We ran PET-OMat-S (machine-learned potential) on InAl4As4Sb in I-4m2 (at 2 GPa) and found that its atomic volume is 25.1 Å³ per atom.